First-principles data

rev-vdW-DF2//r²SCAN+rVV10 gives the reaction Si(SiH3)4(g) → Si(SiH3)3* + SiH3* (dissociative adsorption; Si(SiH3)3 goes to the Ge adatom and SiH3 to the Ge rest atom) at an adatom and the nearest rest atom (bare Ge and bare Ge) on clean Ge(111)-2x2, adatom model (surface supercell of 1.66 nm²) (remark: r2SCAN+rVV10 missed its lab check on barriers) an activation barrier (from the adsorbed state) of 0.64 eV, a transition-state energy (relative to the separated reactants) of 0.08 eV, a reverse barrier of 1.36 eV and an overall barrier (largest rise from any state to a later one) of 0.64 eV.
r²SCAN+rVV10 predicts that the etch step (*O)SiCl3 + HCl(g) + H2O(g) → *OH + H2O(g) + SiCl4(g) (HCl breaking the last Si-O back bond, with H2O as the proton's relay; once the site has reacted with 2 HCl) on α-cristobalite SiO$_2$(101) surface with 4.9 single silanols/nm² (in-plane cell area of 1.63 nm²) (remark: this method missed its lab check on barriers; a higher saddle may lie on the way; a proton is already shared or passed in the adsorbed state; other bonds change too; the saddle covers only a later part of the step; the saddle covers only part of the step) has an activation barrier (from the adsorbed state) of 2.12 eV and an overall barrier (largest rise from any state to a later one, desorption included) of 2.12 eV.